Computed values

antipolar orthorhombic (Pbca) HfO2 with Gd on 6.25% of the cation sites and compensating vacancies on 1.56% of the O sites, clamped to the polar phase's (001) plane at -2% biaxial strain, in its own lowest orientation, one quasi-random Hf30Gd2O63 cell / r2SCAN+rVV10 / effective coordination number of Gd: 6.9 / mean bond length of Gd: 2.315 Å / effective coordination number of Hf: 6.6 / mean bond length of Hf: 2.127 Å / effective coordination number of O: 3.4 / mean bond length of O: 2.131 Å
N_O-H complex near the a-Al2O3/a-In3GaZn2O8 interface, 6.9 Å into the amorphous In3GaZn2O8 from interface 1 / TASK (remark: one site in one model; a metastable level in HSE06; the glass itself may hold the carrier; includes a wider rearrangement of the stack; its depth differs with its charge; the same calculation in HSE06 missed its lab check) / transition level above valence band of amorphous In3GaZn2O8 (+3/+2): 0.57 eV
amorphous In-Ga-Zn oxide (In:Ga:Zn = 3:2:1), O atom (bonded to 3 In and 1 Ga at 1.95 to 2.56 Å), defect-free, quenched sample 5 / HSE06 on r2SCAN geometries (remark: such values missed their lab check; a learned potential made the glass) / quadrupole coupling C_Q of ¹⁷O: -2.15 MHz
Si(100)-(2×1), with one Cl on each dimer atom, etch step (*Si)2(*SiCl)CCl + HCl(g) → (*Si)2CHCl + *SiCl2 (HCl breaking the C-Si dimer bond; C in place of the reacting Si atom), 1.18 nm² cell / HSE06-D3(BJ)//r2SCAN+rVV10 with a ωB97M-V cluster correction (remark: r2SCAN+rVV10 missed its lab check on barriers; a lower path may exist) / activation barrier (from the adsorbed state): 2.11 eV / transition-state energy (relative to the separated reactants): 1.96 eV / reverse barrier: 3.38 eV / overall barrier (largest rise from any state to a later one): 2.11 eV
amorphous In-Ga oxide (In:Ga = 2:1), O atom (bonded to 3 In and 1 Ga; 3.21 Å from the defect) at interstitial H (charge +1; as a hydroxyl; nearest metals In at 2.5 Å, In at 2.6 Å, In at 2.8 Å, Ga at 2.8 Å and In at 3.1 Å) / DFT-r2SCAN (remark: not checked against measurements; a learned potential made the glass; without the cell's charged background, about 0.2 eV higher per unit of positive charge; with the core hole its sign may differ) / initial-state O 1s binding-energy shift (relative to its element's mean in the defect-free film): 0.10 eV / initial-state O 1s binding-energy shift (relative to the same atom without the defect): 0.14 eV
TiSi (#62), randomly distributed Si vacancies, 12.0 per 100 lattice sites, or 24% of the Si sites, begun with parallel moments, atoms at rest, averaged over directions, two spin channels in parallel / PBEsol + Kubo-Greenwood (remark: spin mixing could raise it; may be somewhat high, as the method gives the perfect crystal a resistivity too; the host has few or slow carriers, so it may be off severalfold; the lattice partly rebuilt itself on relaxing; a cell changed shape, which a film might not allow; not fully relaxed; relaxed without spin) / residual resistivity: 179 μΩ cm / residual resistivity per defect concentration: 15 μΩ cm per % of sites
amorphous In-Ga-Zn-O (In:Ga:Zn = 1:4:1), Ga atom (bonded to 4 O; 3.90 Å from the defect) at an O vacancy holding two H (charge +2; as one H on metal and a hydroxyl; the missing O was bonded to 3 Ga and 1 Zn; nearest metals Ga at 1.8 Å, Ga at 2.0 Å, Ga at 2.4 Å, Zn at 2.7 Å and Ga at 3.5 Å) / LAK on r2SCAN geometries (remark: such values missed their lab check; a learned potential made the glass) / quadrupole coupling C_Q of ⁷¹Ga: 7.5 MHz
reaction Al(CH3)2* + CuI* → Al(CH3)2I* + Cu* on Al/Cu-terminated θ-CuAl2(101) / RPBE//rev-vdW-DF2 / activation barrier from the separately adsorbed reactants: 0.31 eV
ordered ZnSe0.25S0.75 (#215), Si incorporated on the S sublattice, an ordered alloy / DFT-HSE06 / zero phonon line (hole capture at charge -1): 1.75 eV / relaxation energy (hole capture at charge -1): 0.46 eV / mean phonon energy (hole capture at charge -1): 23 meV / lower bound on the Huang Rhys factor (hole capture at charge -1): 20.1 / classical barrier to nonradiative capture (hole capture at charge -1): 0.91 eV / emission peak if radiative (hole capture at charge -1): 1.29 eV
(0001)-oriented α-Al2O3 with a hydroxylated surface (15.3 bridging OH sites/nm²), band of the bend of OH bonded to two Al (the higher in wavenumber of 2 such; 5 modes per cell) at the reacting site before the step O-H* + RuCp2 → O-Ru(C5H5)* + CpH, 1.4 nm² cell / DFT-PBEsol (remark: not checked against measurements; rough, from few k-points) / infrared intensity (per cell, summed over both in-plane directions): 800 km/mol
amorphous Si4O5N2, reaction Si-O + H2 → Si-H + H-O of one molecule with one Si-O bond, at one 1.63 Å bond picked as typical, with the attacked Si bonded to 2 O and 2 N, and the leaving O to 2 Si at an angle of 152° to the bond, with the molecule beside it, before it reacts / r2SCAN+rVV10 (remark: a learned potential made the glass) / Bader charge of the attacked Si: 3.18 e / Bader charge of the leaving O: -1.65 e / Bader charge of the molecule's attacking H: -0.01 e / Bader charge of the transferred H: 0.01 e
ZrN (#225), unsupported (100) film with a thickness of 2.98 nm, made, 13 atomic layers, 300 K, current along [001] / PBEsol on rescaled r2SCAN geometries (remark: not checked against measurements) / ballistic conductance per width (Fermi level shifted by -0.2 eV): 35.3 G₀/nm / ballistic conductance per width (Fermi level shifted by -0.1 eV): 36.3 G₀/nm / ballistic conductance per width (Fermi level shifted by +0.1 eV): 37.3 G₀/nm / ballistic conductance per width (Fermi level shifted by +0.2 eV): 38.5 G₀/nm
aqueous cleavage of the Si-O bond of Si(OSi(OH)3)2(OH)-OSi(OH)3 (a cluster model of SiO2) by H3PO4, 3 further explicit waters, etchant at 1 mol/L, associative path / ωB97M-V/C-PCM//B3LYP-D4 (remark: this method missed its lab check) / Gibbs energy of the product complex relative to the separated reactants (25 °C): 22.7 kJ/mol
ferroelectric orthorhombic HfO2, pair made of Ti incorporated on the Hf sublattice and a H interstitial defect, charge +2, C1 symmetry, local vibrational mode: the highest of 3, mainly a stretch of O-H / HSE06 at r2SCAN's lattice / harmonic wavenumber: 3626 cm-1
amorphous oxide of Ga and Zn in the atomic ratio 1:1, O atom (bonded to 2 Ga and 1 Zn; 2.88 Å from the defect) at interstitial H (charge -1; as H on metal; nearest metals Ga at 1.6 Å, Ga at 2.5 Å, Zn at 2.7 Å, Ga at 2.8 Å and Zn at 3.0 Å) / LAK on r2SCAN geometries (remark: such values missed their lab check; a learned potential made the glass; usually not the lowest form at this charge; includes a lasting rearrangement of the glass) / quadrupole coupling C_Q of ¹⁷O: 3.83 MHz
the aqueous cleavage of the Si-Br bond of Si(SiH3)3-Br (a cluster model of silicon after a halogen's etch) by acid hydrolysis with H3O⁺, 1 further explicit water, etchant at 1 mol/L, associative path / r2SCAN-D4/SMD//B3LYP-D4 (remark: this method missed its lab check; rough, as its top isn't a saddle; with so few waters the barrier may be far off) / Gibbs energy barrier at 25 °C (largest rise from the reactants or any minimum reached first): 123.9 kJ/mol / log10 of the Eyring rate per bond in s⁻¹ (25 °C, 1 mol/L of etchant): -8.9